DFT results

beta-Si₃N₄, Hᵢ, charge -1, atom: N with 3 Si at 1.68 to 1.74 Å, 2.1 Å from the defect
functional: r2SCAN ΔSCF
remark: such values missed their lab check
N 1s binding energy shift with respect to the corresponding site in the pristine bulk: -1.23 eV
N 1s XPS chemical shift vs. the mean of all nitrogen sites in the defect-free crystal: -1.13 eV
N 1s BE shift due to initial-state effects, relative to the same lattice site in the pristine bulk: -1.17 eV
final-state contribution to the N 1s core-level shift relative to the same site in the perfect crystal: -0.06 eV

step in which adsorbed CH₃C(C)CH and adsorbed O react to give adsorbed CH₂C(C)CH and adsorbed OH on Ru(101̄5)
functional: optB88-vdW//rev-vdW-DF2
remark: not checked against measurements
reaction energy at infinite separation of the adsorbed species: 0.70 eV

ordered Hf₀.₅Zr₀.₅O₂ in Cmmm, Au_Hf
functional: DD-RSH-CAM
ZPL (e⁻ capture at q = -1): 3.25 eV
relaxation energy E_rel (electron capture, initial charge -1): 1.64 eV
average phonon energy for electron capture in charge state -1: 78 meV
lower bound on the HR factor for electron capture at charge -1: 20.9
classical nonradiative multiphonon (NMP) barrier for electron capture in charge state -1: 0.40 eV
emission peak energy for radiative electron capture in charge state -1: 1.61 eV

gas-phase reaction Mn(MeCp)(CO)3 + HF → MnF(CO)3 + MeCpH
functional: transition-state theory on ωB97M-V//PBE0-D3(BJ)
remark: not checked against measurements; the saddle lies below the separated products; unsure, as CCSD(T) disagrees; the barrier from the reactants' complex may be much higher
log10 of the reaction frequency per molecule (s⁻¹) in 100 Pa of co-reactant at 200 °C: -14.2
log10 of the reaction frequency per molecule (s⁻¹) in 100 Pa of co-reactant at 300 °C: -11.2
log10 of the reaction frequency per molecule (s⁻¹) in 100 Pa of co-reactant at 400 °C: -9.0

reaction HCl* → Cl* + H* on Ni/Si-terminated NiSi(111) precovered with 3.5 Cl per nm², lateral cell area: 1.16 nm²
functional: harmonic transition-state theory on optB88-vdW//rev-vdW-DF2
remark: the same calculation in rev-vdW-DF2 missed its lab check on clean surfaces' barriers
log₁₀ of the forward rate constant kf (s⁻¹) at 200 °C: 8.9
log₁₀ of the forward rate constant kf (s⁻¹) at 300 °C: 9.4
log₁₀ of the forward rate constant kf (s⁻¹) at 400 °C: 9.8
common logarithm of the reaction probability per surface collision from the gas phase at 300 °C, layer blocking not included: -2.4

w-AlN, H_N, q = +2
functional: PBEsol (partly with r2SCAN force constants) + T-matrix
remark: not checked against measurements; the defect's scattering is probably a little low; a weak resonance can come from the cell's size
frequency of resonant phonon scattering: 3.9 THz

transition state for the gas-phase ligand-exchange reaction MoF₆ + AlH(CH₃)₂ → MoHF₅ + Al(CH₃)₂F, step 2 of 2 on the singlet surface
functional: ωB97X-D3(BJ)
interatomic distance R(Mo-F) for the bond cleaved during the reaction: 2.25 Å
Mayer bond order of the Mo–F bond broken in the reaction: 0.32
interatomic distance R(Al-H) for the bond cleaved during the reaction: 2.16 Å
Mayer bond order of the Al–H bond broken in the reaction: 0.08
Mo–H distance (bond formed in the reaction): 1.68 Å
Mayer bond order of the new Mo–H bond made by the reaction: 0.84

the reaction Ir(C2H4)2Cp(g) + 2 Al(CH3)3(g) → IrAl(s) + AlCp(g) + 7/2 C2H4(g) + 3 CH4(g)
functional: r2SCAN+rVV10//rev-vdW-DF2
remark: this method missed its lab check, putting depositions too far uphill
electronic reaction energy ΔEr: -1.43 eV
ΔG_rxn (200 °C, each gas at 1 bar): -3.96 eV
ΔG_rxn (300 °C, each gas at 1 bar): -4.46 eV
ΔG_rxn (400 °C, each gas at 1 bar): -4.95 eV

amorphous SiBCN with 8% H (modelled as Si28B24N54C8H10), reaction B-C + H2O → B-OH + H-C of one molecule with one B-C bond, at one 1.64 Å bond picked for a low transition state and for a low product, with the attacked B bonded to 1 N and 2 C, and the leaving C to 2 B and 2 Si at angles of 91°, 117° and 121° to the bond
functional: r2SCAN on r2SCAN+rVV10 geometries
remark: the same calculation in r2SCAN+rVV10 missed its lab check on reaction energies; the glass is a bond-switching model; this glass's gap and easiest reactions may be those of defects; the molecule splits at another bond first
energy of reaction from the separated gas molecule and glass, negative when energetically favored: -2.33 eV

Ta in Im3̄m, substitutional W solute on the Ta site at a coherent (112) twin boundary, after shear displacement parallel to the boundary plane, starting from the ideal structure
functional: r2SCAN
remark: not checked against measurements
E_seg at the site nearest the fault plane, negative for binding: 0.216 eV
segregation energy at the lowest-energy site near the fault (negative = bound): 0.027 eV

gas-phase reaction Hf(NHtBu)(OMe)3 → Hf(NH2)(OMe)3 + Me2C=CH2
functional: transition-state theory on CCSD(T)//PBE0-D3(BJ)
remark: not checked against measurements
log10 of the HPL rate constant k∞ in s⁻¹ at 200 °C: -19.0
log10 of the HPL rate constant k∞ in s⁻¹ at 300 °C: -13.3
log10 of the HPL rate constant k∞ in s⁻¹ at 400 °C: -9.3

transfer of one hydrogen atom from adsorbed CH₂CHC to the Mo/N-terminated β-Mo₂N(001) surface to leave adsorbed CHCHC
functional: optB88-vdW//rev-vdW-DF2
remark: not checked against measurements; the program warned about an electronic state
reaction energy at infinite separation of the adsorbed species: 0.80 eV

gaseous (CH3)2CHNC(CH3)2
functional: ωB97M-V//ωB97X-D3(BJ)
remark: not checked against measurements
adiabatic ionisation potential (AIP): 8.10 eV

hydrogenated amorphous silicon carbonitride (a-SiCN:H, 39 at.% H, Si₃₆N₂₂C₂₈H₅₄ cell), one H2O molecule, most favorable site in one cell, center to nearest glass atom 1.84 Å before insertion, shortest contact after insertion 1.83 Å for O–H, no thermal motion
functional: r2SCAN+rVV10
remark: the glass is a bond-switching model; for the intact gas, which may also react with the glass
maximum guest harmonic frequency in the frozen-host approximation: 3810 cm⁻¹
harmonic wavenumber ν̃ of the 2nd highest guest mode in a rigid glass matrix: 3420 cm⁻¹
3rd largest harmonic wavenumber of the guest species with the host immobilized: 1620 cm⁻¹
4th highest harmonic frequency from the guest-only partial Hessian: 710 cm⁻¹
5th highest harmonic frequency from the guest-only partial Hessian: 430 cm⁻¹
6th highest harmonic frequency from the guest-only partial Hessian: 320 cm⁻¹

amorphous In-Ga-Zn oxide (In:Ga:Zn = 10:1:1), In atom (bonded to 6 O; 3.41 Å from the defect) at interstitial H (charge -1; as a hydroxyl; nearest metals Ga at 2.4 Å, In at 2.8 Å, In at 3.0 Å, In at 3.1 Å and In at 3.1 Å)
functional: r2SCAN
remark: not checked against measurements; a learned potential made the glass; metals trap two of the electrons, and in HSE06 such forms are almost never as stable as charge +1; includes a lasting rearrangement of the glass; without the cell's charged background, about 0.2 eV higher per unit of positive charge; with the core hole its sign may differ
initial-state In 1s core-level binding energy shift relative to the In average in the defect-free film: -0.36 eV
In 1s binding energy shift in the initial-state approximation, relative to the same atom without the defect: 0.07 eV

gas-phase reaction AsI3 + NH3 → AsI2(NH2) + HI
functional: transition-state theory on PBE0-D3(BJ)
remark: not checked against measurements; the saddle lies below the separated products; the barrier from the reactants' complex may be much higher
log10 of the reaction frequency per molecule (s⁻¹) in 100 Pa of co-reactant at 200 °C: -2.7
log10 of the reaction frequency per molecule (s⁻¹) in 100 Pa of co-reactant at 300 °C: -1.7
log10 of the reaction frequency per molecule (s⁻¹) in 100 Pa of co-reactant at 400 °C: -1.0

amorphous oxide with a metal composition of In:Ga:Zn = 5:1:3, In atom (neighbours O at 2.06, 2.15, 2.18 and 2.26 Å; H at 1.94 Å; nearest metal Ga at 2.95 Å; 1.94 Å from the defect) at an O vacancy holding two H (charge 0; as two H on metals; the missing O was bonded to 2 In and 1 Zn; nearest metals In at 2.1 Å, In at 2.1 Å, Zn at 2.2 Å, In at 3.2 Å and Zn at 3.2 Å)
functional: r2SCAN ΔSCF
remark: not checked against measurements; a learned potential made the glass
core-electron binding energy shift ΔCEBE of In 3d from the In mean in the defect-free film: 0.59 eV

Ca-doped polar orthorhombic (Pca2_1) Hf₀.₅Zr₀.₅O₂ with Ca on 3.12% of cation sites, compensating vacancies on 1.56% and uncompensated vacancies on 3.12% of the O sites, σ = 0, Zr₁₆Hf₁₅CaO₆₁ SQS (one configuration), monodomain, direction 1 = longest axis, direction 3 = +P defined from the fluorite structure
functional: PBEsol
remark: not checked against measurements
piezoelectric strain coefficient d33: -2.1 pm/V
piezoelectric strain coefficient d31: -1.1 pm/V
piezoelectric strain coefficient d32: -2.4 pm/V
piezoelectric strain coefficient d15: -0.5 pm/V
piezoelectric strain coefficient d24: 9.8 pm/V
thin-film piezoelectric coefficient d33,f along c, substrate-clamped: -3.28 pm/V

β-Ga2O3 in C2/m, Al on Ga's site, tetrahedral Ga site, neutral, 1e20 defects/cm³, axes b < c < a
functional: PBEsol (partly with r2SCAN force constants) + T-matrix and Boltzmann transport
remark: the same calculation in r2SCAN missed its lab check
lattice thermal conductivity κ_lat in the [100] direction at 300 K: 12.3 W m⁻¹ K⁻¹
κph (∥ b, T = 300 K): 20.3 W m⁻¹ K⁻¹
lattice contribution to the thermal conductivity normal to both the a and b axes at 300 K: 16.1 W m⁻¹ K⁻¹

gas-phase dissociation InMe2(CH2tBu) → InMe(CH2tBu) + CH3
functional: ωB97M-V//ωB97X-D3(BJ)
remark: not checked against measurements
bond dissociation energy at 0 K: 2.75 eV

amorphous Al₂O₃ with 7.2 OH/nm², reaction [C4H9O3P]H* + MoCl5 → [C4H9O3P]MoCl4* + HCl at a full inhibitor layer of butylphosphonic acid (bound by BuPO3H2 + OH* → PC4H10O3* + H2O; 5.4 per nm²), less one molecule per cell,, A = 1.11 nm², P = 10 Pa
functional: transition-state theory on rev-vdW-DF2//r2SCAN+rVV10
remark: not checked against measurements; a chelated product may be lower; from a constrained structure, not a true saddle; one patch of a glass that a learned potential made; the reference layer relaxed to a lower form; the slab has a lower form; the true top may be higher; with estimated vibrations
log10(net TOF / s⁻¹) at 250 °C, without competing reactions: 2.7
log10(net TOF / s⁻¹) at 400 °C, without competing reactions: 1.5
log10(net TOF / s⁻¹) at 550 °C, without competing reactions: 0.8

gaseous BH(OEt), name: ethoxohydridoboron
functional: ωB97M-V without VV10//ωB97X-D3(BJ)
remark: not checked against measurements
mean static electronic polarisability: 7.47 Å³

Si(CH₃)₂(OC(CH₃)(CHC(CH₃)(O)))/Co(0001)
functional: RPBE//rev-vdW-DF2
remark: the same calculation in rev-vdW-DF2 missed its lab check
ΔE_form (ref. CH₄(g), H₂O(g), SiH₄(g), H₂(g)): 7.17 eV

the reaction Si2H6* → SiH3SiH2* + H* on Co/Si-terminated CoSi(100)
functional: RPBE//rev-vdW-DF2
remark: the barrier may be too low, as DFT didn't follow the whole path; it probably has a faster way to split
activation barrier relative to the adsorbed reactant: 0.24 eV
ETS − E(gas-phase reactant): -1.09 eV

gas-phase dissociative ionization e⁻ + SeH(iPr) → Se(iPr)⁺ + H + 2 e⁻
functional: PBE0-D3(BJ)//ωB97X-D3(BJ)
remark: not checked against measurements
thermochemical threshold Eth(0 K): 11.59 eV

the reaction NbCp(CO)2* → NbCp(CO)* + CO* on Si-terminated NbSi2(10-12)
functional: harmonic transition-state theory on r2SCAN+rVV10//rev-vdW-DF2
remark: the same calculation in rev-vdW-DF2 missed its lab check on barriers; the surface itself rearranges
log₁₀ of the forward rate constant kf (s⁻¹) at 200 °C: 8.1
log₁₀ of the forward rate constant kf (s⁻¹) at 300 °C: 8.9
log₁₀ of the forward rate constant kf (s⁻¹) at 400 °C: 9.5
300 °C reverse rate constant per site at unit coverages, log10(k/s⁻¹): 4.2

aqueous [Hf(H3SiO4)(OH)(H2O)5]²⁺, pentagonal bipyramidal, singlet, ligand bound by 1 O, protonated at O ×3; ligand, in any protonation state: silicate
functional: B3LYP-D4/C-PCM with 12 explicit outer waters
dav(Hf–O_ligand): 2.009 Å
⟨r(Hf–OOH)⟩: 2.005 Å
mean hafnium–oxygen distance for inner-sphere water ligands: 2.272 Å
hydrogen-bond number NHB (donor: solute, acceptor: outer waters): 12
count of accepted hydrogen bonds from outer-sphere water: 3

wurtzite GaN in P63mc, As on N's site, charge +1, spin 1/2, about C1 symmetry, nucleus: Ga with 4 N at 1.96 to 1.97 Å, 3.27 Å from the atom with the most spin
functional: r2SCAN on HSE06 geometries
local spin population from Voronoi analysis: -0.001 electrons

gas-phase reaction SiH3Et → SiH3 + Et
functional: CCSD(T)//PBE0-D3(BJ)
ΔH_diss(298 K) of the bond: 350.8 kJ mol⁻¹

the reaction AlH(CH3)2* + ScBr3* → AlH(CH3)2Br* + ScBr2* on Al/Sc-terminated Al3Sc(111)
functional: optB88-vdW//rev-vdW-DF2
remark: the same calculation in rev-vdW-DF2 missed its lab check; the saddle is only one stage's, and another may be higher; DFT didn't follow the whole path; the top lies below the separated reactants or products
activation energy Ea (reference: reactants adsorbed separately): 0.69 eV

adlayer of atomic O on Si-terminated PtSi(011) (axes b < a < c), lateral cell area: 1.58 nm²
functional: RPBE//rev-vdW-DF2
remark: not checked against measurements; the surface itself rearranges; may be far too high, as forms that rebuild the surface were set aside
ΔEf per adsorbate at 7.6 nm^-2 vs. O₂(g), mean: -2.61 eV
ΔEf per adsorbate at 10.8 nm^-2 vs. O₂(g), mean: -2.40 eV

NbO in Pm3̄m, structure optimized with r2SCAN
functional: HSE06 + Boltzmann transport with a constant relaxation time
remark: the same calculation in r2SCAN missed its lab check on Hall coefficients for a constant mean free path; the mean Hall coefficient's sign depends on the scattering that is assumed
295 K ordinary Hall coeff. (low field, − for electrons, + for holes): 1.25 ×10⁻¹⁰ m³/C